Computed values

According to r2SCAN with half a core hole, an O atom (neighbours Ga at 1.79 Å (which has 4 O), Ga at 1.93 Å (5 O), In at 2.17 Å (6 O)) in indium gallium oxide (amorphous, 1 In per 5 Ga) (defect-free, quenched sample 3, rearranged to a lower form, 1 eV broadening, energy scale calibrated to ZnO's measured peak) (remark: such values missed their lab check; a learned potential made the glass) has an O K-edge absorption threshold (taken at a cross-section of 0.25 Mb) of 532.51 eV, a centroid energy of the O K-edge absorption spectrum between 528 and 548 eV of 539.19 eV, an O K-edge XAS peak position (1st of 3 peaks) of 534.4 eV, a photon energy of O K-edge absorption peak 2 of 3 of 538.1 eV and a photon energy at the 3rd of 3 O K-edge absorption maxima of 541.6 eV.

According to r2SCAN with a full core hole, an O atom (neighbours Ga at 1.83 Å (which has 5 O), In at 2.08 Å (6 O), In at 2.12 Å (5 O)) in amorphous InGaZnO4 (cooled at 3 K/ps) (defect-free, quenched sample 5, 1 eV broadening, energy scale calibrated to ZnO's measured peak) (remark: such values missed their lab check; a learned potential made the glass) has an O K-edge absorption threshold (taken at a cross-section of 0.25 Mb) of 531.72 eV, a centroid energy of the O K-edge absorption spectrum between 528 and 548 eV of 538.65 eV, an O K-edge XAS peak position (1st of 3 peaks) of 533.6 eV, a photon energy of O K-edge absorption peak 2 of 3 of 537.8 eV and a photon energy at the 3rd of 3 O K-edge absorption maxima of 540.0 eV.

According to LAK with a full core hole on r2SCAN geometries, an O atom (of a hydroxyl; neighbours Zn at 1.99 Å (which has 4 O), Zn at 2.04 Å (4 O), Zn at 2.07 Å (5 O); H at 0.999 Å; 1.0 Å from the defect) at interstitial H (charge +1; as a hydroxyl; nearest metals Zn at 2.3 Å, Zn at 2.4 Å, Zn at 2.6 Å, Zn at 2.7 Å and Zn at 2.8 Å) in indium zinc oxide (amorphous, 1 In per 5 Zn) (1 eV broadening, energy scale calibrated to ZnO's measured peak) (remark: such values missed their lab check; a learned potential made the glass; includes a lasting rearrangement of the glass) has an O K-edge absorption threshold (taken at a cross-section of 0.25 Mb) of 533.74 eV, a centroid energy of the O K-edge absorption spectrum between 528 and 548 eV of 540.05 eV, an O K-edge XAS peak position (1st of 4 peaks) of 535.9 eV, a photon energy of O K-edge absorption peak 2 of 4 of 539.9 eV, a photon energy at the 3rd of 4 O K-edge absorption maxima of 542.9 eV and an O K-edge NEXAFS peak position (4th of 4) of 547.0 eV.

According to r2SCAN with a full core hole, an O atom (neighbours Ga at 1.84 Å (which has 4 O), In at 2.10 Å (5 O), In at 2.18 Å (6 O)) in non-crystalline In–Ga–Zn oxide with [In]:[Ga]:[Zn] = 2:3:1 (defect-free, quenched sample 8, 1 eV broadening, energy scale calibrated to ZnO's measured peak) (remark: such values missed their lab check; a learned potential made the glass) has an O K-edge absorption threshold (taken at a cross-section of 0.25 Mb) of 531.97 eV, a centroid energy of the O K-edge absorption spectrum between 528 and 548 eV of 538.66 eV, an O K-edge XAS peak position (1st of 4 peaks) of 533.9 eV, a photon energy of O K-edge absorption peak 2 of 4 of 537.9 eV, a photon energy at the 3rd of 4 O K-edge absorption maxima of 540.2 eV and an O K-edge NEXAFS peak position (4th of 4) of 545.5 eV.